Formula	Symmetry	Functional	Average volume per atom [Å3/atom]
In2Al3As3P2	R3m	PET-OMat-S (machine-learned potential)	24.6